At the DFT-r2SCAN level, orthorhombic SnCoTb [Pnma, no. 62] shows an ω_p of 1.50 eV, an rms electron group velocity at E_F of 1.94 ×10⁵ m/s, a product of electrical resistivity ρ and carrier mean free path λ of 47.1 ×10⁻¹⁶ Ω m², a min. plasma freq. of 1.40 eV, a max. plasma freq. of 1.58 eV and a product of bulk resistivity and mean free path (ρ_0λ) along the optimal axis of 45.4 ×10⁻¹⁶ Ω m².